DFT results

compound & space group & theory & result \\
\hline
B2 AlSc & - & DFT (PBE) & elastic stiffness constant C$_{44}$ 88.20 GPa; intraband plasma frequency ω$_{p}$ (isotropic average) 3.507 eV; directionally averaged resistivity–mean free path product 19.91 10⁻¹⁶ Ω m²; Voigt-Reuss-Hill Poisson ratio ν$_{VRH}$ 0.273 \\
MgCu2HfO4 & P-6m2 & PET-OMat-S (machine-learned potential) & elastic stiffness constant C$_{44}$ 25.74 GPa \\